Calculated properties

Ge1 Hg1 S1 (space group Cmcm, No. 63) | PBEsol | E_f -0.13 eV per atom
magnesium tin selenide MgSn5Se6 (space group C2/m, No. 12) | r2SCAN | E_f -0.56 eV per atom
C12H16NiO2S8 (space group P-1, No. 2) | TM (remark: doubtful: it includes the strain energy of another functional's geometry) | E_f -0.13 eV per atom
Ru2NiAl4 intermetallic (space group R-3m, No. 166) | PBEsol | E_f -0.51 eV per atom
Cd2 Ge1 Se4 (space group Ama2, No. 40) | r2SCAN | E_f -0.46 eV per atom
Ag2ZnSiS2Te2 (space group C2) | r2SCAN | E_f -0.34 eV per atom
ruthenium indium fluoride RuInF6 (space group R-3m, No. 166) | LDA (remark: not the ground state; doubtful) | E_f -2.04 eV per atom
RuNiAl2 intermetallic (space group P4/mmm, No. 123) | SCAN (remark: doubtful: it includes the strain energy of another functional's geometry) | E_f -0.85 eV per atom